Computed values

LAK + Landauer transport gives tantalum at the Σ3 (111) coherent twin boundary with a [1-10] tilt axis in fcc iridium (substituting for Ir, 1.3 solute atoms per nm²) (remark: the same calculation in r2SCAN missed its lab check on pure metals' clean boundaries; may not be converged) a specific resistance added to the clean boundary's of 0.0913 fΩ m², a specific resistance of 0.191 fΩ m², a mean electron reflection probability of 26.2 % and a Landauer conductance per area of 1.373 ×10¹⁵ S/m².